DFT results

SevenNet-l3i5 (machine-learned potential) gives intermetallic RhCo2 (space group P4/nmm) a mean atomic volume of 11.9 A^3/atom. PET-OMAD-S (machine-learned potential) predicts that a neutral hafnium antisite on the scandium site (HfSc) in scandium hafnium zirconium nitride ScHfZr2N4 (space group P2/m) (32-atom supercell, elemental reference states) has a formation enthalpy of 0.49 eV.